crystal & symmetry & functional & calculated minimum direct band gap [eV] \\
\hline
Al5P2AsSb2 & #160 & r²SCAN & 0.941 \\